Fe5Ti4Zr in No. 123, neutral vacancy on the Ti sublattice (site 1 of 2), supercell of 40 atoms by HSE06 => density of states within about 0.4 eV of the Fermi level 0.220 states/eV per atom
Al2PAs in No. 156 by r2SCAN => calculated widest gap near the Fermi level 2.002 eV, calculated gap between filled and empty levels 2.002 eV
AuInTe2 in I-42m, (001) surface, 13.8 Å film by MACE-MPA-0+D3(BJ) (machine-learned potential) => surface energy 0.26 J/m²
CoV2BaO8 (10-10) surface in No. 147, film 13.4 angstroms in thickness by HSE06 => calculated band gap 2.47 eV